Calculated properties

o-ZrO2 (Pca2₁, polar), +3% biaxial strain relative to the polar phase's (011) plane, lowest-energy orientation for this phase | DFT (PBEsol) (remark: not checked against measurements) | short lattice constant of the pseudocubic cell 5.062 Å | intermediate pseudocubic lattice parameter 5.099 Å | longest edge of the pseudocubic cell 5.415 Å